compound; symmetry; case; method; remark; equilibrium activation energy Q for diffusion via Ru vacancies in the Ru-rich limit, measured from its lowest-energy site [eV]; equilibrium activation energy for diffusion by the Al vacancy mechanism, relative to its most stable site (Ru-rich limit) [eV]; equilibrium activation energy for diffusion by the Ru vacancy mechanism, relative to its most stable site (Al-rich limit) [eV]; equilibrium activation energy Q for diffusion via Al vacancies in the Al-rich limit, measured from its lowest-energy site [eV]
AlRu; Pm-3m, #221; Ca in solid solution, element-rich limits at μ_i = μ_i(pure element) or where a vacancy formation energy reaches zero, other compounds neglected; r²SCAN; "this method missed its lab check; this route is in doubt"; 3.68; 5.44; 2.20; 9.66